First-principles data

When a Ti(0001)/TiB2(0001) junction, lattice match 3 is calculated with r2SCAN+rVV10, the ideal work of separation is 8.98 J/m2, the minimum interfacial distance is 2.35 Å and the contact potential difference Φ(Ti) − Φ(TiB2) is -1.72 eV.
When a TeO3(01-12)/FeP2(010) junction is calculated with r2SCAN+rVV10, the ideal work of separation is 4.49 J/m2, the minimum interfacial distance is 1.50 Å and the interfacial dipole is 3.25 eV.
When a Mg2Ge(110)/SnO2(110) junction is calculated with r2SCAN+rVV10, the ideal work of separation is 1.59 J/m2, the minimum interfacial distance is 1.99 Å and the interfacial dipole is -1.50 eV.
We ran r2SCAN+rVV10 on P4/mmm Sr2Nb5O9(001) on I4/mmm SrO2(001) (remark: this method failed a lab check: work of separation) and found that its ideal work of separation is 3.46 J/m2.